Calculated properties

Within r2SCAN+rVV10, the reaction Ru(EtCp)2 → C14H17Ru* + H* (by C-H scission; Ru(EtCp)2 = bis(ethylcyclopentadienyl)ruthenium) on bare (111) face of iridium (1.02 nm² cell) (remark: crowded by its periodic images) is found to have a Bader charge of the reacting Ir atom at the transition state of 0.07 e, a Bader charge of the reacting C atom at the transition state of -0.23 e and a Bader charge of the reacting H atom at the transition state of 0.04 e.